At the r2SCAN+rVV10 level, BaIn3AlTe7 [Pc] shows a density of 5.37 g/cm³ and a cohesive energy of the solid of 3.34 eV/atom.
At the r²SCAN level, Na3Pt4Ge4 [I-43m] shows a density of 8.50 g/cm³, an energy relative to the most stable decomposition products of -22 meV atom⁻¹, a cohesive energy of the solid of 4.31 eV/atom and a total density of states (TDOS) at E_F of 0.26 per eV per atom.
At the r²SCAN level, W8MnAl intermetallic [Cmmm] shows a density of 16.62 g/cm³, an energy relative to the most stable decomposition products of 70 meV atom⁻¹, a cohesive energy of the solid of 7.05 eV/atom and a total density of states (TDOS) at E_F of 0.34 per eV per atom.
At the SCAN level, Ti3VO6 [R3] shows a density of 4.70 g/cm³ and a total density of states (TDOS) at E_F of 0.17 per eV per atom.
At the r2SCAN+D4 level, AlTiTe3Cl [P2/m] shows a density of 4.56 g/cm³, an energy relative to the most stable decomposition products of 26 meV atom⁻¹ and a total density of states (TDOS) at E_F of 0.19 per eV per atom.
According to r2SCAN+U, ZnMnF4 [P21/c] has a density of 4.83 g/cm³ and an energy relative to the most stable decomposition products of 32 meV atom⁻¹.
At the r²SCAN level, Tl3Nb4O12 (thallium niobium oxide) [R-3m] shows a density of 6.56 g/cm³, an energy relative to the most stable decomposition products of 90 meV atom⁻¹, a cohesive energy of the solid of 5.78 eV/atom and a total density of states (TDOS) at E_F of 0.43 per eV per atom.
According to r²SCAN, ordered In0.5Ga1.5O3 [P-1] has a density of 6.13 g/cm³, an energy relative to the most stable decomposition products of 12 meV atom⁻¹ and a cohesive energy of the solid of 4.81 eV/atom.
At the r2SCAN+rVV10 level, PtAg2 intermetallic [C2/m] shows a density of 14.02 g/cm³, an energy relative to the most stable decomposition products of 54 meV atom⁻¹, a cohesive energy of the solid of 4.16 eV/atom and a total density of states (TDOS) at E_F of 0.27 per eV per atom.
According to r²SCAN, CaBe3O4 (calcium beryllium oxide) [P-62c] has a density of 2.80 g/cm³, an energy relative to the most stable decomposition products of 78 meV atom⁻¹ and a cohesive energy of the solid of 6.07 eV/atom.
At the r²SCAN level, Ti3MnSb2 (titanium manganese antimonide) [P4/nmm] shows a density of 6.38 g/cm³, an energy relative to the most stable decomposition products of 34 meV atom⁻¹, a cohesive energy of the solid of 4.18 eV/atom and a total density of states (TDOS) at E_F of 0.61 per eV per atom.
At the HSE06 level, Zn7PbGe8As16 [P1] shows a density of 5.38 g/cm³ and an energy relative to the most stable decomposition products of 51 meV atom⁻¹.